DFT results

Within HSE, a Mn-on-Ga substitution next to a Ga vacancy in wurtzite GaN (charge -3, spin 2, about Cs symmetry, nucleus: Ga with 4 N at 1.90 to 1.95 Å, 3.23 Å from the atom with the most spin) (remark: may be spin-contaminated; the isotropic part lacks core polarization) is found to have an A_iso(⁶⁹Ga) of 17.0 MHz and an axial hyperfine coupling constant b of ⁶⁹Ga (with A∥ = a + 2b) of 0.98 MHz.